DFT results

Within DFT (r2SCAN), Al on Si's site next to a vacancy of O in Si2N2O (Cmc21) (charge -1, C1 symmetry) is found to have an average distance between the defect Al atom and 3 neighboring N atoms of 1.863 Å and a total spin moment m_spin of 0 Bohr magnetons.